r²SCAN run on reconstructed m-HfO₂(001) (initially bare) with 11.4 per nm² of O→2 F substitutions, recoil ejection of HfF4 from the surface, Hf at z_top − 1.22 Å (z_top = highest atom), HfF₄ kicked as one unit along the outward normal with its shared ligands, bonded to the surface via 2 Hf-O, 1 Hf-F and 4 F-Hf, A = 1.06 nm², T = 0 K (remark: not checked against measurements) finished: frozen-atom removal energy (to take neutral HfF4 far away with every atom frozen) = 13.43 eV